Task: estimate the SCAN result for the cubic barium platinum germanide BaPtGe(001) surface (P2<sub>1</sub>3) (10.3 Å thick film).
Answer: density of states within about 0.2 eV of the Fermi energy 0.536 states/eV per atom

Q: What does DFT (PBE) give for monoclinic Ti-Nb compound Ti<sub>5</sub>Nb (Cm)?
A: The density of states within about 0.2 eV of the Fermi energy is 1.292 states/eV per atom.

Task: estimate the DFT (r2SCAN) result for the (10-10) surface of Hf3CN2 (P6322) (9.4 Å film).
Answer: density of states within about 0.2 eV of the Fermi energy 0.461 states/eV per atom

Q: What does LDA (VWN) give for a (010) film of WMoSi4 (about 8 Å thick ({001} on the underlying tetragonal axes), with Al for the outermost Si) (remark: doubtful)?
A: The density of states within about 0.2 eV of the Fermi energy is 0.751 states/eV per atom.

Task: estimate the DFT (PBE) result for the rhombohedral tungsten molybdenum boride WMoB<sub>4</sub>(11-20) surface (R3m) (9.0 Å thick film).
Answer: density of states within about 0.2 eV of the Fermi energy 0.409 states/eV per atom

Task: estimate the WC result for the tetragonal Hf<sub>2</sub>TiC<sub>2</sub>O(110) surface (I4/mmm) (9.1 Å thick film).
Answer: density of states within about 0.2 eV of the Fermi energy 0.318 states/eV per atom

Task: estimate the DFT (PBE) result for the (100) surface of MoCoNiSi6 (I4mm) (7.3 Å film).
Answer: density of states within about 0.2 eV of the Fermi energy 0.486 states/eV per atom

Q: What does rev-vdW-DF2+U give for the rhombohedral vanadium sesquioxide(0001) surface (9.5 Å thick film)?
A: The density of states within about 0.2 eV of the Fermi energy is 0.386 states/eV per atom, the spin polarization near E<sub>F</sub> is 100 % and the largest local spin magnetic moment μ<sub>spin</sub> is 1.992 μ_B.

Task: estimate the DFT (PBEsol) result for WC-type molybdenum phosphide.
Answer: density of states within about 0.2 eV of the Fermi energy 0.391 states/eV per atom and mean Fermi velocity ⟨v<sub>F</sub>⟩ 6.223 10⁵ m/s

Task: estimate the DFT (PBEsol) result for the orthorhombic Ta-V compound TaV(100) surface (Cmmm) (9.7 Å thick film).
Answer: density of states within about 0.2 eV of the Fermi energy 1.078 states/eV per atom

Q: What does PW91 give for the face-centered cubic titanium(110) surface (7.2 Å thick film)?
A: The density of states within about 0.2 eV of the Fermi energy is 1.627 states/eV per atom.

Q: What does DFT (PBEsol) give for the alpha-zirconium(10-10) surface (8.3 Å thick film)?
A: The density of states within about 0.2 eV of the Fermi energy is 1.678 states/eV per atom.

Task: estimate the DFT (PBE) result for the hexagonal Co-Cu compound CoCu(11-20) surface (P-6m2) (7.5 Å thick film).
Answer: density of states within about 0.2 eV of the Fermi energy 1.091 states/eV per atom, spin polarization near E<sub>F</sub> -67.46 % and largest local spin magnetic moment μ<sub>spin</sub> 1.857 μ_B

Task: estimate the DFT (PBE) result for the rhombohedral ZnSiBi<sub>2</sub>(11-20) surface (R3m) (6.8 Å thick film).
Answer: density of states within about 0.2 eV of the Fermi energy 0.520 states/eV per atom

Q: What does DFT (LDA) give for hexagonal Nb<sub>2</sub>GaC (niobium gallium carbide) (P6<sub>3</sub>/mmc)?
A: The density of states within about 0.2 eV of the Fermi energy is 0.415 states/eV per atom.

Q: What does RPBE give for the orthorhombic hafnium aluminum nitride Hf<sub>3</sub>AlN(110) surface (Cmcm) (9.5 Å thick film)?
A: The density of states within about 0.2 eV of the Fermi energy is 0.801 states/eV per atom.

Task: estimate the DFT (r2SCAN) result for the (010) surface of Fe3Co (Cmmm) (6.0 Å film).
Answer: density of states within about 0.2 eV of the Fermi energy 0.686 states/eV per atom, spin polarization near E<sub>F</sub> -61.93 % and largest local spin magnetic moment μ<sub>spin</sub> 2.995 μ_B

Task: estimate the DFT (PBE) result for the orthorhombic tantalum tungsten nitride TaWN<sub>2</sub>(100) surface (Imm2) (4.4 Å thick film).
Answer: density of states within about 0.2 eV of the Fermi energy 0.881 states/eV per atom

Task: estimate the PBE+D3(BJ) result for an ultrathin sheet of hexagonal TaSSe (P6<sub>3</sub>mc) (2 ML).
Answer: density of states within about 0.2 eV of the Fermi energy 0.775 states/eV per atom

Q: What does PW91 give for a (001)-oriented surface of cubic Mo (molybdenum) (Im-3m) (9.5 Å thick film)?
A: The density of states within about 0.2 eV of the Fermi energy is 0.962 states/eV per atom.

Q: What does r2SCAN+rVV10 give for a (010)-oriented surface of orthorhombic TiSi (titanium monosilicide) (Cmmm) (8.3 Å thick film)?
A: The density of states within about 0.2 eV of the Fermi energy is 0.752 states/eV per atom.

Task: estimate the DFT (PBEsol) result for a (0001) slab of WSi<sub>2</sub> (tungsten disilicide) (~9 Å thick, outermost W replaced by Mo).
Answer: density of states within about 0.2 eV of the Fermi energy 0.483 states/eV per atom

Task: estimate the DFT (PBE) result for the hexagonal hafnium molybdenum nitride HfMoN<sub>2</sub>(11-20) surface (P-6m2) (3.6 Å thick film).
Answer: density of states within about 0.2 eV of the Fermi energy 0.648 states/eV per atom

Q: What does DFT (PBEsol) give for a (110) film of WMo2 (about 9 Å thick, with Ta for the outermost Mo)?
A: The density of states within about 0.2 eV of the Fermi energy is 0.752 states/eV per atom.

Task: estimate the BLYP result for the δ′-niobium nitride(10-10) surface (P6<sub>3</sub>/mmc) (10.3 Å thick film).
Answer: density of states within about 0.2 eV of the Fermi energy 0.519 states/eV per atom

Task: estimate the DFT (PBE) result for orthorhombic niobium titanium germanide NbTiGe<sub>2</sub> (Cmmm).
Answer: density of states within about 0.2 eV of the Fermi energy 0.564 states/eV per atom

Task: estimate the DFT (PBE) result for the rhombohedral iron cobalt silicide FeCoSi<sub>4</sub>(11-20) surface (R-3m) (7.6 Å thick film) (remark: doubtful).
Answer: density of states within about 0.2 eV of the Fermi energy 0.671 states/eV per atom

Q: What does DFT (PBEsol) give for the monoclinic Ti-Mo-Ni compound TiMoNi<sub>4</sub>(110) surface (C2/m) (10.1 Å thick film)?
A: The density of states within about 0.2 eV of the Fermi energy is 0.835 states/eV per atom.

Q: What does DFT (PBEsol) give for the (010) surface of Pd3P (Pnma) (3.7 Å film)?
A: The density of states within about 0.2 eV of the Fermi energy is 0.771 states/eV per atom.

Task: estimate the DFT (PBEsol) result for a (100)-oriented surface of tetragonal CaN<sub>2</sub> (calcium diazenide) (I4/mmm) (3.6 Å thick film).
Answer: density of states within about 0.2 eV of the Fermi energy 0.468 states/eV per atom

Task: estimate the DFT (r2SCAN) result for the (11-20) surface of ScGa3C3 (P-6m2) (3.4 Å film).
Answer: density of states within about 0.2 eV of the Fermi energy 0.453 states/eV per atom

Task: estimate the DFT (r2SCAN) result for the (11-20) surface of VMoN2 (P63/mmc) (5.6 Å film).
Answer: density of states within about 0.2 eV of the Fermi energy 0.781 states/eV per atom